Calculated properties

| Compound | Symmetry | Case | Theory | Remark | Result |
|---|---|---|---|---|---|
| F on O's site in amorphous In-Ga-Zn oxide (In:Ga:Zn = 3:2:1) | - | at an O site originally bonded to Ga at 1.87 Å, Zn at 2.04 Å, Zn at 2.09 Å, In at 2.10 Å, Fermi level at the conduction band minimum, against ½F2 and ½O2 | DFT (r2SCAN) | a learned potential made the glass; not checked against measurements; one site in one model; in a larger cell the conduction band may take its electrons | formation energy of the defect in the -1 charge state 1.50 eV |
| a-InGaZnO (In:Ga:Zn = 1:3:2) | - | Ga atom (bonded to 4 O at 1.82 to 1.89 Å) (the higher in coupling of 2 such), pristine, quenched model 2 | HSE06 on r2SCAN geometries | such values missed their lab check; a learned potential made the glass | ⁷¹Ga quadrupole coupling C_Q (eQV_zz/h) 12.8 MHz |
| an adlayer of TiCp on Al-terminated γ-TiAl(110) | - | 1.83 nm² cell | RPBE//rev-vdW-DF2 | not checked against measurements; at best metastable in rev-vdW-DF2; a forced packing, past saturation | average formation energy per adsorbed species at 4.9 per square nanometre, referred to solid titanium and the gases CH₄ and H₂ 6.45 eV |
| H-terminated Si₀.₅Ge₀.₅(100)-(2×1) (one H per dimer atom) | - | C atom (in C4H10Al; bonded to 3 H and C; one of 2 alike) of reacted AlEt3 (split into C4H10Al (on Ge) and C2H5 (on Si)), 0.82 nm⁻² coverage | HSE06 ΔSCF on r2SCAN+rVV10 geometries | its lab check passed, but had no case like this; one random arrangement of the alloy; other products may be lower | C 1s core-level binding energy (CLBE, from the surface's pre-adsorption vacuum level, aligned to one measured peak) 289.49 eV |
| the aqueous cleavage of the Y-O bond of YF2(H2O)-OY(OH)2(H2O) (a cluster model of Y2O3) by F⁻ | - | 3 further explicit waters, etchant at 1 mol/L, an alternative to the lowest path found, a path on which the metal first binds the new group | PBE0-D3(BJ)/SMD//B3LYP-D4 | this method missed its lab check; the metal has fewer neighbors than in many solids, so may react far more easily than its film; the metal may hold too few waters; ωB97M-V's barriers on metals are below measured ones; forms with a further bridge, which can be much lower, were left out | maximum Gibbs energy rise from the reactants or any minimum to a later transition state at 25 °C 39.0 kJ/mol |
| (1̄11)-oriented monoclinic ZrO₂ after surface hydroxylation (4.5 × 10¹⁴ OH/cm² in bridging sites) | - | O atom (bonded to C, and to Zr of the surface; accepting an H bond from O) of intact adsorbed HCOOH, 0.75 nm⁻² coverage | PBEsol ΔSCF on r2SCAN+rVV10 geometries | its lab check passed, but had no case like this; at best metastable, as a reacted form is lower; a bond of the surface opens | O 1s core-level binding energy (CLBE, from the surface's pre-adsorption vacuum level, aligned to one measured peak) 535.86 eV; XPS chemical shift of O 1s from the substrate component 1.03 eV |
| amorphous InGaZnO₄ generated with a cooling rate of 270 K/ps | - | H atom (of a hydroxyl; nearest O at 1.048 and 1.47 Å; its O has In at 2.17 Å (which has 6 O), In at 2.19 Å (3 O)) at interstitial H (charge -1; as a hydroxyl; nearest metals Ga at 2.2 Å, In at 2.6 Å, In at 2.6 Å, Zn at 2.9 Å and In at 3.4 Å) | DFT (r2SCAN) | such values missed their lab check, which had only other elements; a learned potential made the glass; it may ionize in a larger cell; metals trap two of the electrons, and in HSE06 such forms are almost never as stable as charge +1 | ²H quadrupole coupling C_Q (eQV_zz/h) 0.106 MHz; asymmetry ηQ of the quadrupole coupling tensor 0.23 |
| bare Mo(110) | - | inhibitor layer of hexamethyldisilazane (bound by SiMe3(NHSiMe3) → SiC3H10N* + SiC3H9*), 1.54 nm² cell | optB88-vdW//r2SCAN+rVV10 | r2SCAN+rVV10 missed its lab check on layers' densities and losses | saturation packing density, limited by available sites or by a loss of over 0.8 eV in energy gain relative to the first molecule 1.3 molecules per nm² |
| AlN in the flat-layer P6_3/mmc-type hexagonal structure (planarity imposed), 4.17% of cation sites occupied by Er | - | fully relaxed, single Al₄₆Er₂N₄₈ SQS | r2SCAN+rVV10 | - | average volume per cation 19.95 Å3; ratio of lattice constants c/a 1.262 |
| Ag2 cluster on Ru(0001) | - | most favorable adsorption geometry found, cluster unreacted with the surface | RPBE | the same calculation in r2SCAN+rVV10 missed its lab check | Eb = [n E_adatom/slab − E_cluster/slab − (n − 1) E_slab]/n 0.01 eV; dissociation energy for loss of one atom as an isolated adatom 0.03 eV; energy per metal atom referenced to the bulk phase of the metal -0.14 eV; Eb = (E_slab + n E_atom − E_cluster/slab)/n 2.16 eV |
| gas-phase dissociation i-C3F7OCH3 → CF3CF(O)CF3 + CH3 | - | parent molecule: heptafluoroisopropyl methyl ether | B2GP-PLYP-D3(BJ)//ωB97X-D3(BJ) | not checked against measurements | dissociation energy at 0 K 3.68 eV |
| the reaction SiCl2SiCl3* → SiCl3* + SiCl2* on Si-terminated PtSi(011) (axes b < a < c) | - | - | optB88-vdW//rev-vdW-DF2 | not checked against measurements | ΔE of reaction with adsorbates at infinite separation -0.49 eV |
| c-silicon | - | Zr_Si center | hybrid DFT (HSE06) | not converged with the cell's size; less sure for a partly filled d or f shell | (+1/0) charge transition level above the VBM 0.12 eV; (+1/0) charge transition level below the CBM 1.02 eV |
| the second intermediate in the aqueous cleavage of the Si-Si bond of SiH2(OH)-Si(OH)3 (a cluster model of silicon) by HF2⁻ | - | 3 further explicit waters, etchant at 1 mol/L, associative path; at this point: adduct | B3LYP-D4/C-PCM | - | length of the Si–Si bond to the leaving group 2.461 angstrom |
| SiH₃SiH₂SiH₂ on the Si-terminated TiSi₂(111) slab (Strukturbericht C54, initial Br adatom density 8.8 per nm²) | - | A = 1.36 nm² | rev-vdW-DF2 | this method missed its lab check on clean surfaces; the surface itself rearranges; the layer rearranges into a higher form than its reference, and a lower one may exist; the layer has a lower arrangement that the search missed; the search may have missed a lower arrangement of the layer; may include a further rebuilding of the surface; the layer is metastable | formation energy ΔEf with respect to gaseous SiH₄ and H₂ 0.06 eV; change in E_ads with respect to the pristine surface (positive = less strongly bound) 0.86 eV |
| surface reaction MoO₂(NH₃)Cl₂(ads) → MoO₂(NH₂)Cl₂(ads) + H(ads) on the Mo/N-terminated (001) plane of β-Mo₂N | - | - | rev-vdW-DF2 | this method puts whole depositions too far uphill | ΔE of reaction with adsorbates at infinite separation 0.31 eV |
| intermediate in the aqueous oxidation of the Si-H bond of Si(GeH3)(OH)2-H (a cluster model of SiGe) by HO2⁻ | - | 3 further explicit waters, etchant at 1 mol/L, multistep oxidation; at this point: adduct | ωB97M-V/SMD//B3LYP-D4 | - | Si–H(leaving group) Wiberg bond index 0.83; central Si atomic charge (IAO) 1.30 e; leaving H atom charge (IAO) -0.24 e |
| an N dangling bond (backed by three Ga) near the interface of SiO2 on the polar faces of GaN | - | 1.0 Å into the GaN from interface 2, the N face, (000-1), of GaN against SiO2 | hybrid DFT (HSE06) | one site in one model | total spin magnetisation in charge state 0 1 Bohr magnetons; length of the shortest bond formed by the N atom, with Ga, charge state 0 1.92 angstrom; IAO atomic charge of N for the defect in charge state 0 -0.57 e; maximum Hirshfeld spin moment on a single atom (N), charge state 0 0.76 Bohr magnetons |
| clean Cu(111) surface | - | methanethiol adsorbed, supercell area of 0.88 nm² | transition-state theory on rev-vdW-DF2//r2SCAN+rVV10 | this method missed its lab check on desorption | kB T² d ln k_des/dT for molecular desorption at 250 °C 0.58 eV; log10[k_des,mol (s⁻¹)] at 150 °C 9.0; log10[k_des,mol (s⁻¹)] at 250 °C 10.3; log10[k_des,mol (s⁻¹)] at 350 °C 11.2; log10[k_des,mol (s⁻¹)] at 450 °C 11.8 |
| orthorhombic Si₂N₂O (disilicon dinitride oxide) | No. 36 | Cu_Si center, Q = +1, S = 2, ~C1 | r2SCAN on HSE06 geometries | - | total net spin on copper atoms 0.90 electrons; total net spin on nitrogen atoms 2.66 electrons; total net spin on oxygen atoms 0.42 electrons; total net spin on silicon atoms 0.02 electrons |
| rutile TiO2 | - | (101) film clamped to the lattice of RuO2, space group P21/c, the ideal rutile cell's axes | r2SCAN+rVV10 | this method missed its lab check; r2SCAN+rVV10 missed a lab check of how strain shifts anatase's soft mode; undoped rutile TiO2 comes out much too soft | soft phonon frequency for polarization along a 115 cm^-1; ω_soft (E ∥ b) 147 cm^-1; soft TO mode frequency for E ∥ c 115 cm^-1; soft-mode fraction of the ionic dielectric constant along a 0.76; fractional soft-mode contribution to ε_ion along b 0.94; c-axis soft-mode contribution normalized to the c-axis ionic dielectric constant 0.42 |
| gas-phase dissociative ionization e⁻ + Mo(PhEt)(CO)3 → Mo(PhEt)(CO)2⁺ + CO + 2 e⁻ | - | PhEt: ethylbenzene | ωB97M-V//ωB97X-D3(BJ) | not checked against measurements; far from the other functionals | 0 K thermochemical threshold energy 8.56 eV |
| atomic N adsorbed on Sc/Si-terminated ScSi(010) (axes c < a < b) | - | - | r2SCAN+rVV10//rev-vdW-DF2 | the same calculation in rev-vdW-DF2 missed its lab check | formation energy ΔEf with respect to gaseous NH₃ and H₂ 0.12 eV |
| Al_3 on graphene | - | no reaction with the surface | DFT (PBEsol) | the same calculation in r2SCAN+rVV10 missed its lab check | energy of the heaped or upright form less the flat-lying form 0.02 eV |
| Ta(NH)Cl₅ adsorbed on (101̄1)-oriented ε-TaN terminated by nitrogen atoms | - | - | RPBE//rev-vdW-DF2 | the same calculation in rev-vdW-DF2 missed its lab check | reaction energy to form it from solid tantalum and gaseous HCl, NH₃ and H₂ -5.98 eV |
| Si dangling bond (backed by two Si and one O) with B in place of the Si near the interface of La-doped HfO2/SiO2 on Si(001) | - | 0.4 Å deep in Si, interface 4, bottom Si(001)/SiO₂ interface | hybrid DFT (HSE06) | one site in one model; not checked against measurements | passivation reaction energy (negative if exothermic) exchanging atoms with α-rhombohedral B and Si (Fermi level at mid-gap of Si) -0.15 eV |
| gas-phase dissociative ionization e⁻ + nBuNH2 → nBu⁺ (rearranged) + NH2 + 2 e⁻ | - | parent molecule: butylamine | CCSD(T)//ωB97X-D3(BJ) | - | 0 K thermochemical threshold energy 10.72 eV |
| bare rutile SnO2(110) | - | etch step CHF3(g) → CF2 (near the surface, with no covalent bond to it) + F (on 1 Sn) + H (on 1 O) (CHF3 breaking its C-F bond), 1.29 nm² cell | HSE06-D3(BJ)//r2SCAN+rVV10 | sensitive to the slab's thickness | calculated HOMO–LUMO gap of the thin slab before the step, including surface states 2.39 eV; energy of the highest occupied state of the initial slab, referenced to vacuum -8.66 eV; lowest unoccupied orbital energy of the initial slab on the absolute vacuum scale -6.28 eV; calculated Eg of the thin slab at the TS, surface states included 2.44 eV |
| Ta(CH3)I4 adsorbed on Al-terminated Al3Ta(110) | - | - | rev-vdW-DF2 | - | minimum adsorbate–surface Ta–Al distance 2.89 angstrom; minimum adsorbate–surface I–Al distance 2.68 angstrom; length of the Ta–C bond in the adsorbed state 2.28 angstrom; length of the C–H bond in the adsorbed state 1.10 angstrom; largest Ta-I bond length inside the adsorbate 3.02 angstrom |
| amorphous SiO₂ surface with OH at an areal density of 4.1 nm⁻² | - | O atom (in C2H8NOSi; bonded to H and Si; accepting an H bond from O, donating an H bond to O) of the adsorbed product of the step O-SiH(NMe2)2* + H2O → O-SiH(NMe2)(OH)* + HNMe2 (earlier: SiH(NMe2)3 binds at O-H and loses NMe2 as HNMe2), 0.69 nm⁻² coverage | r2SCAN on r2SCAN+rVV10 geometries | one small patch, and a learned potential made the glass; the surface is metastable, as it has a lower form; the product may have lower forms | ground-state Bader charge of O -1.51 e; Bader charge on core-ionised O, counting the hole's positive charge -0.90 e; Bader electron gain ΔN of the adsorbate in response to core ionization (overestimates the transferred charge) 0.14 |
| solid Ru(C14H24OSi2)(CO)3 (C14H24OSi2 has SMILES C[Si](C)(C)C1=C2CCCC2=C([Si](C)(C)C)C1=O) | - | molecular crystal, space group P212121, 4 formula units per primitive cell | rev-vdW-DF2 | - | mean distance between bonded ruthenium and carbon atoms 2.152 angstrom; min. intermol. C-H dist. 2.64 angstrom; min. intermol. O-C dist. 3.07 angstrom; closest approach of hydrogen atoms in different molecules 2.23 angstrom; min. intermol. Ru-O dist. 4.22 angstrom |
| gaseous Nb(OH)4 | - | name: tetrahydroxoniobium | binary-encounter-Bethe (BEB) theory on Hartree-Fock orbitals with an ωB97M-V threshold | not checked against measurements; Hartree-Fock's electronic state may differ from DFT's | total EI cross section (8 eV) 0.0963 Å²; total EI cross section (10 eV) 0.298 Å²; total EI cross section (12 eV) 0.472 Å²; total EI cross section (15 eV) 1.07 Å²; total EI cross section (20 eV) 3.14 Å²; total EI cross section (30 eV) 6.58 Å² |